DFT results

According to PBE, Al3InP2Sb2 (space group Cm, No. 8) has a mean distance from In to its 4 nearest neighbours of 2.648 Å and a mean distance from Al to its 4 nearest neighbours of 2.568 Å.
According to r2SCAN, Lu3Pt3InSn2 (space group Amm2, No. 38) has a mean distance from In to its 4 nearest neighbours of 2.803 Å.
At the r2SCAN level, AlInGaAs3 (space group Cc, No. 9) shows a mean distance from In to its 4 nearest neighbours of 2.628 Å and a mean distance from Al to its 4 nearest neighbours of 2.461 Å.
According to PBE, In3Ga2P3As2 (space group Cm, No. 8) has a mean distance from In to its 4 nearest neighbours of 2.609 Å.